{"formula": "BeGaBO4", "sg": "I-4", "xc": "r2SCAN, Reuss's bound at 300 K", "r2SCAN Reuss-averaged bulk modulus at 300 K [GPa]": 172.8}
{"formula": "Cu4Zn", "sg": "I4/m", "xc": "r2SCAN, Reuss's bound at 300 K", "r2SCAN Reuss-averaged bulk modulus at 300 K [GPa]": 140.8}
{"formula": "trigonal CuBe3AlO5", "sg": "#156", "xc": "r2SCAN, Reuss's bound at 300 K", "r2SCAN Reuss-averaged bulk modulus at 300 K [GPa]": 199.3}
{"formula": "cubic MgGe2Br6", "sg": "#205", "xc": "r2SCAN, Reuss's bound at 300 K", "r2SCAN Reuss-averaged bulk modulus at 300 K [GPa]": 10.0}